Computed values

Within r²SCAN, ScIn3S6 (R-3) is found to have a reciprocal of the direction-averaged inverse hole effective mass of 0.955 m0.
LuF₃ (lutetium fluoride) (#59) (constrained to the LaF₃ lattice) was studied in mTASK, where its reciprocal of the direction-averaged inverse hole effective mass equals 2.817 m0.